First-principles data

Within LAK on r2SCAN geometries, an In atom (bonded to 5 O; 3.90 Å from the defect) at an O vacancy holding one H (charge -1; as H on metal; the missing O was bonded to 1 In, 1 Ga and 2 Zn; nearest metals Ga at 2.0 Å, In at 2.1 Å, Zn at 2.3 Å, Zn at 2.4 Å and In at 3.6 Å) in amorphous InGaZnO4 (remark: such values missed their lab check, which had only other elements; a learned potential made the glass; it may ionize in a larger cell; metals trap two of the electrons, and in HSE06 such forms are almost never as stable as charge +1) is found to have a ¹¹⁵In quadrupolar coupling constant C_Q of 155 MHz.